First-principles data

C11H9F2NO2 (P-1); r2SCAN + spin-orbit coupling; valence-band spin splitting Δ_v: 0.00 meV; valence-band spin-splitting strength α_v: 0.00 eV Å; conduction-band spin splitting: 0.00 meV; spin-splitting coefficient α for conduction electrons: 0.00 eV Å
InRb2Cs3Br6 (C2/m, no. 12); r2SCAN + spin-orbit coupling; valence-band spin splitting Δ_v: 0.00 meV; valence-band spin-splitting strength α_v: 0.00 eV Å; conduction-band spin splitting: 0.00 meV; spin-splitting coefficient α for conduction electrons: 0.00 eV Å
CaNa6Br8 (Fm-3m, no. 225); r2SCAN + spin-orbit coupling; valence-band spin splitting Δ_v: 0.00 meV; valence-band spin-splitting strength α_v: 0.00 eV Å; conduction-band spin splitting: 0.00 meV; spin-splitting coefficient α for conduction electrons: 0.00 eV Å
CuScTe2 (P-421m); r2SCAN + spin-orbit coupling; valence-band spin splitting Δ_v: 0.00 meV; valence-band spin-splitting strength α_v: 0.09 eV Å; conduction-band spin splitting: 0.00 meV